Computed values

According to PW91, CoAgCu [I4mm] has an average DOS within approximately ±0.2 eV of the Fermi level of 0.936 states/eV per atom, a ⟨vF⟩ of 3.106 10⁵ m/s, a spin polarization near EF of -71.25 % and a largest atomic spin magnetic moment of 1.631 μB.
At the GGA-PBE level, the (110) surface of Fe2CoPd [P4/mmm] (3.9 Å film) shows an average DOS within approximately ±0.2 eV of the Fermi level of 0.912 states/eV per atom and a largest atomic spin magnetic moment of 2.945 μB.